Computed values

C on O's site with added H near the interface of amorphous HfO2 on amorphous InGaZn4O7, 3.7 Å into the amorphous InGaZn4O7 from interface 1 by DFT-r2SCAN (remark: one site in one model; one charge is only metastable; the passivant doesn't stay bonded at the defect; includes a wider rearrangement of the stack; an unsure charge correction; the same calculation in HSE06 missed its lab check) => transition level above valence band of amorphous InGaZn4O7 (+5/+4) 3.21 eV